Task: estimate the PBE0-D3(BJ)//ωB97X-D3(BJ) result for the gas-phase dissociative ionization e⁻ + Mo(C2Me2)(CO)5 → Mo(C2Me2)(CO)4⁺ + CO + 2 e⁻ (C2Me2: 2-butyne) (remark: not checked against measurements).
Answer: thermochemical threshold energy at 0 K 8.31 eV

Q: What does r2SCAN+rVV10 give for single Zr adatom on a free-standing pristine GaSe monolayer (relaxed adsorption geometry) (remark: this method missed its lab check; the atom pulls one of the sheet's from its place)?
A: The distance from the sheet's mid-plane is 2.45 Å.

Task: estimate the HSE06 (partly with r2SCAN force constants) + T-matrix result for substitutional W on the Ga site (W$_{Ga}$) in β-gallia (six-fold coordinated Ga site, charge +2, 1 unpaired spin) (remark: not checked against measurements; the defect's scattering is probably a little low; a charged defect's resonance can depend on the cell's size; leaves out scattering by the defect's spin or reorientation).
Answer: lowest resonant phonon-scattering frequency (sharp or broad, from the scattering phase shifts) 2.5 THz

Task: estimate the DFT (r2SCAN) result for an In atom (bonded to 5 O and 1 H; to 6 O without the defect; 2.40 Å from the defect) at an O vacancy holding one H (charge +1; as H on metal; the missing O was bonded to 2 In and 1 Ga; nearest metals Ga at 1.7 Å, In at 2.4 Å, In at 2.6 Å, In at 3.3 Å and In at 3.6 Å) in amorphous In-Ga-Zn oxide (In:Ga:Zn = 4:1:1) (remark: such values missed their lab check, which had only other elements; a learned potential made the glass).
Answer: quadrupole coupling C_Q of ¹¹⁵In 306 MHz and field-gradient asymmetry η 0.10

Task: estimate the HSE06 on r2SCAN+rVV10 geometries result for Se-doped 2H-MoTe$_2$ (P63/mmc) with 2.08% of Te sites substituted (5.4×10²⁰ cm⁻³) (neutral dopants periodically arranged in the layered bulk, cell fixed to the undoped r2SCAN+rVV10 one, spin-orbit interaction omitted) (remark: not checked against measurements).
Answer: energy of the conduction valley at K relative to the band edge (undoped host) 0.176 eV, change on doping in the energy of the conduction valley at K relative to the band edge -0.022 eV, depth of the valence valley at K below the valence band edge (undoped host) 0.052 eV and change on doping in the depth of the valence valley at K below the valence band edge 0.012 eV

Q: What does RPBE give for Ga solute at the Σ7(21$\bar{3}$0)[0001] STGB in hcp Ru (solute concentration at the boundary of 1 atom/0.61 nm²) (remark: the same calculation in r2SCAN missed its lab check)?
A: The segregation energy from a substitutional site in bulk Ru (negative if bound) (most stable site) is -0.81 eV.

Q: What does hybrid DFT (HSE06) give for extra O atom at an interstitial site near the amorphous SiO$_2$/amorphous InGaZnO$_4$ interface (4.7 Å into the amorphous InGaZnO$_4$ layer from interface #1, charge-+2 geometry bonded to 1 Ga + 1 In + 1 O, charge--2 geometry bonded to 2 Ga + 2 In) (remark: one site in one model; shallow levels aren't counted; includes a wider rearrangement of the stack; the defect moves or rebonds away from this site; its depth differs with its charge)?
A: The stable charge with the Fermi level at the VBM of amorphous InGaZnO4 is 2 e and the stable charge with the Fermi level at the CBM of amorphous InGaZnO4 is -2 e.

Task: estimate the r2SCAN+rVV10 result for W_Hf near the amorphous HfO$_2$/WS$_2$ monolayer heterointerface (site in the amorphous HfO$_2$ film, 2.3 Å off interface 1, CN = 6 (O)) (remark: one site in one model; one charge is only metastable; the same calculation in HSE06 missed its lab check).
Answer: transition level above valence band of monolayer WS2 (+1/0) 2.46 eV

Task: estimate the hybrid DFT (HSE06) result for a native C interstitial next to S on a lattice site (C$_{i}$–S$_{C}$) in carbon (C) [No. 227] (charge +1, spin 1/2, about C1 symmetry, nucleus: C with 4 C at 1.50 to 1.56 Å, 2.19 Å from the atom with the most spin).
Answer: isotropic ¹³C hyperfine coupling a 45.8 MHz, axial ¹³C hyperfine coupling b (A∥ = a + 2b) 3.88 MHz, net spin on the atom (in its Voronoi cell) 0.034 electrons, net s spin on the atom (in its PAW sphere) 0.006 electrons and net p spin on the atom (in its PAW sphere) 0.016 electrons

Q: What does ωB97M-V/SMD//B3LYP-D4 give for the second transition state (TS2) on the pathway in which HF$_2$⁻ attacks Ge(OH)F$_2$-OGe(OH)$_3$ (a cluster representing GeO$_2$) in water and breaks its Ge–O bond (3 further explicit waters, etchant at 1 mol/L, associative path; at this point: Ge-F forms and H transfer)?
A: The Ge-F Wiberg bond order (forming bond) is 0.09.

Task: estimate the PBEsol on r2SCAN geometries result for substitutional Au on the Ta site (Au$_{Ta}$) in ditantalum carbide (Ta$_2$C) [No. 164] (remark: not checked against measurements).
Answer: solution energy (against bulk Au and bulk Ta) 3.43 eV

Task: estimate the rev-vdW-DF2 result for NiCl$_2$ on Al/Ni-terminated NiAl(110) with 3.2 preadsorbed CH$_3$CH(CH$_2$)CH$_3$ per nm² (in-plane cell area 0.94 nm²) (remark: it may split as it lands).
Answer: shortest bond from adsorbate Ni to surface Al 2.31 Å, shortest bond from adsorbate Ni to surface Ni 2.58 Å, shortest bond from adsorbate Cl to surface Ni 2.37 Å and Ni-Cl bond length within the adsorbate 2.15 Å

Task: estimate the ωB97M-V/SMD//B3LYP-D4 result for the fourth transition state in the aqueous cleavage of the Si-N bond of Si(NH2)3-NH2 (a cluster model of silicon nitride) by NH3 (3 further explicit waters, etchant at 1 mol/L, associative path; at this point: Si-N breaks).
Answer: Si-N Wiberg bond order (bond to the leaving group) 0.19, intrinsic atomic orbital charge on the central Si 1.70 e and intrinsic atomic orbital charge on the leaving N -0.81 e

Q: What does r2SCAN+rVV10 with HSE06 band edges give for substitutional K on the Ge site (K$_{Ge}$) in Ge$_4$S$_3$Se [No. 2] (ordered alloy, Wyckoff site 2i with 3 S neighbors at an average distance of 2.44 Å, chemical potentials of the pure elements) (remark: not checked against measurements)?
A: The formation energy with Fermi level in mid gap is -2.06 eV and the most stable charge with Fermi level in mid gap is -1 e.

Q: What does DD-RSH-CAM give for the Mg interstitial (Mg$_{i}$) in B-niobia (remark: a lower state may be missing; this method missed its lab check)?
A: The transition level below conduction band (+2/+1) is 0.49 eV.

Q: What does DFT-PBEsol give for Co substituted for Si at the (211) twin boundary of C11b-type MoSi$_2$ (solute concentration at the boundary of 1 atom/0.85 nm²) (remark: not checked against measurements)?
A: The Rice-Wang change in the work of separation per solute atom (negative if embrittling) (solute at its most stable site on either fracture surface) is 1.21 eV.

Q: What does HSE06 ΔSCF on r2SCAN+rVV10 geometries give for an O atom (in C5HF6O2; bonded to C, and to In of the surface; accepting an H bond from O; one of 2 alike) of reacted hexafluoroacetylacetone (enol) (split into C5HF6O2 (on In) and H (on O)) on hydroxylated bixbyite In$_2$O$_3$(111) substrate with 3.4 × 10¹⁴ bridging OH groups/cm² (surface concentration Γ = 0.56 nm⁻²) (remark: its lab check passed, but had no case like this; other products may be lower)?
A: The core-level O 1s binding energy (from the vacuum level of the adsorbate-free surface, calibrated to one measured line) is 536.41 eV and the core-level O 1s binding-energy shift (relative to the substrate's own line) is 2.59 eV.

Q: What does r2SCAN+rVV10 give for substitutional Fe on the Al site (Fe$_{Al}$) in Al$_4$AsSb$_3$ [No. 215] (ordered alloy)?
A: The unpaired electrons (charge 0) is 5, the unpaired electrons (charge -1) is 4, the local moment on the Fe atom (charge 0, in its PAW sphere) is 3.55 μB and the local moment on the Fe atom (charge -1, in its PAW sphere) is 3.29 μB.

Task: estimate the r2SCAN+rVV10 result for a Mg atom (in C5H5Mg; bonded to 5 C, and to 3 O of the surface) of the adsorbed product of the step O-H* + MgCp2 → O-Mg(C5H5)* + CpH on hydroxylated anatase TiO$_2$(001) at a terminal OH coverage of 4.7 nm⁻² (surface concentration Γ = 0.78 nm⁻²) (remark: the real surface's full reconstruction is left out; the product may have lower forms).
Answer: shortest bond length Mg-C 2.34 Å, longest bond length Mg-C 2.44 Å, shortest bond length Mg-O (to the surface) 1.96 Å, longest bond length Mg-O (to the surface) 2.17 Å and height above the adsorbate-free surface's top heavy atom 0.8 Å

Task: estimate the r2SCAN on HSE06 geometries result for Ca on Al's site next to Li on Al's site in wurtzite AlN [P63mc] (charge 0, spin 1/2, about C1 symmetry, nucleus: N with 1 N at 1.39 Å, 2 Al at 1.95 to 1.96 Å and 1 Li at 1.96 Å, 1.39 Å from the atom with the most spin).
Answer: quadrupole coupling eQVzz/h of ¹⁴N -4.33 MHz and net spin on the atom (in its Voronoi cell) 0.390 electrons

Q: What does transition-state theory with Eckart tunneling on ωB97M-V//ωB97X-D3(BJ) give for the exchange reaction SiHCl$_3$(g) + BBr$_3$(g) → SiBrCl$_3$(g) + BHBr$_2$(g) (remark: not checked against measurements)?
A: The log10 of the rate constant in cm³ molecule⁻¹ s⁻¹ (100 °C, high-pressure limit) is -30.2, the log10 of the rate constant in cm³ molecule⁻¹ s⁻¹ (200 °C, high-pressure limit) is -27.0, the log10 of the rate constant in cm³ molecule⁻¹ s⁻¹ (300 °C, high-pressure limit) is -24.9 and the log10 of the rate constant in cm³ molecule⁻¹ s⁻¹ (400 °C, high-pressure limit) is -23.4.

Q: What does PBE0-D3(BJ) on r2SCAN+rVV10 geometries give for the reaction Si-O + HF → Si-F + H-O of one molecule with one Si-O bond in amorphous phase of Y$_2$Si$_2$O$_7$ (scission of a representative 1.64 Å bond, with 4 O around the attacked silicon and 2 Si subtending 134° at the leaving oxygen) (remark: not checked against measurements; a learned potential made the glass; other bonds change too; the search is unsure in glasses with a metal)?
A: The energy of the molecule beside the bond before it reacts (relative to the free gas and the empty glass) is 1.04 eV.

Q: What does PBEsol on r2SCAN+rVV10 geometries give for FE PbTiO$_3$ (tetragonal, P4mm, (001) orientation) between the Ru-terminated faces of two RuAl(001) electrodes shorted together (16 cation planes thick, ending in TiO$_2$ below and PbO above, CsCl-type RuAl strained to fit the film, abrupt single-domain model) (remark: not checked against measurements; the electrode is strained by up to 8.0%; carriers spilled into the film in r2SCAN+rVV10, so barriers and fields reflect a pinned band edge, not the interface)?
A: The difference between the polarities in the two interfaces' mean electron barrier (polarized up minus down) is 0.47 eV.

Task: estimate the PBE0-D3(BJ)/SMD//B3LYP-D4 result for the cleavage of the Ge–Ge bond in GeH$_2$(GeH$_3$)-GeH$_3$ (Ge cluster model) by HF in aqueous solution (2 extra explicit H2O, [etchant] = 1 M, direct route, no adduct) (remark: this method missed its lab check; the change with temperature is unreliable; ωB97M-V's barriers for Ge and SiGe are far above those from measured etch rates).
Answer: log10 of the Eyring rate per bond in s⁻¹ (80 °C, 1 mol/L of etchant) -13.8

Task: estimate the r2SCAN molecular dynamics result for one impact of a neutral 25 eV F atom on p(2×2) asymmetric-dimer model of clean Si(100) (incidence ⊥ surface, top-layer Si 1.79 Å off the incident axis, another Si 0.84 Å off it at depth 1.4 Å, slab T = 0 K, depth from the top host atom (+ below, − above)) (remark: one trajectory, not a mean).
Answer: gain in potential energy (at 22.6 fs) 5.20 eV, gain in potential energy (at 24 fs) 3.39 eV, gain in potential energy (at 62.9 fs) 6.40 eV, gain in potential energy (at 183.7 fs) 15.48 eV, gain in potential energy (at 401.8 fs) 9.78 eV and gain in potential energy (at 560.2 fs) 6.20 eV

Q: What does B3LYP-D4/C-PCM give for TS2 (Si–O bond cleavage, SiO$_2$ model cluster Si(OSiH$_3$)F$_2$-OSiH$_3$, aqueous F⁻ etchant) (2 further explicit waters, etchant at 1 mol/L, associative path; at this point: Si-O forms)?
A: The Si-O distance (bond to the leaving group) is 1.711 Å, the magnitude of the imaginary frequency is 70 cm-1, the Si-O distance (forming bond) is 2.710 Å and the angle between the forming bond and the bond to the leaving group is 77 degrees.

Q: What does DFT (r2SCAN) give for rutile GeO2 (P42/mnm) with Cl on 1.04% of the O sites (7.5×10²⁰ cm⁻³) (periodic array of neutral dopants, at the undoped r2SCAN lattice, no spin-orbit coupling) (remark: the same calculation in HSE06 missed its lab check)?
A: The optical effective mass along c (undoped host with as many electrons in rigid bands) is 0.357 m_e and the optical effective mass perpendicular to c (undoped host with as many electrons in rigid bands) is 0.447 m_e.

Q: What does RPBE on r2SCAN+rVV10 geometries give for one In atom on free-standing monolayer 1H-MoS2 with two S vacancies, one in each face and as close as they can be, at 6% biaxial tension (remark: not checked against measurements; the saddle is unconfirmed; assumes that the spin changes freely; leaving the opening costs more)?
A: The barrier to pass through the sheet from where it lands is 1.22 eV and the barrier to pass through the sheet from its deepest site is 1.03 eV.

Task: estimate the LAK on r2SCAN geometries result for an O atom (neighbours Ga at 1.90 Å (which has 5 O), Zn at 1.93 Å (4 O), Zn at 1.97 Å (5 O), In at 2.64 Å (5 O); 2.66 Å from the defect) at an O vacancy (charge +2; the missing O was bonded to 2 In, 1 Ga and 1 Zn; nearest metals In at 2.4 Å, In at 2.5 Å, Ga at 2.6 Å, Zn at 2.9 Å and Zn at 3.0 Å) in amorphous oxide with a metal composition of In:Ga:Zn = 3:2:1 (remark: such values missed their lab check; a learned potential made the glass).
Answer: quadrupole coupling C_Q of ¹⁷O -2.79 MHz and field-gradient asymmetry η 0.48

Q: What does hybrid DFT (HSE06) give for Nb substituting for N in free-standing single-layer h-BN (remark: the same atoms are lower as another defect; the spin is unsure; such sites, shapes and spins missed their lab check)?
A: The net spin moment (charge 0) is 2 μB.

Q: What does DFT (r2SCAN) give for vacancy-mediated Sn diffusion in osmium (Os) [No. 194] (on the Os sublattice, in a pair with one Os vacancy)?
A: The Bader charge of Sn (in the lowest state) is 0.84 e, the magnetic moment of Sn (in the lowest state) is 0 μB, the relaxation volume (in the lowest state) is 1.0 Å³ and the shortest Sn-Os distance (in the lowest state) is 2.68 Å.

Q: What does DFT (r2SCAN) give for C-doped AlAs (F-43m, 3.4×10²⁰ cm⁻³, 1.56% of Al sites substituted) (periodically repeated neutral dopants, lattice constants fixed at the undoped r2SCAN values, no SOC) (remark: not checked against measurements)?
A: The band velocity relative to the undoped band's (corrected for the array's band folding, conduction band, at the level that one electron per dopant would reach) is 0.87, the spectral weight kept by the unfolded band (conduction band, at the level that one electron per dopant would reach) is 82 %, the share of the band on C (conduction band, at the level that one electron per dopant would reach) is 7.6 % and the share of the band on the replaced atom before doping (conduction band, at the level that one electron per dopant would reach) is 0.9 %.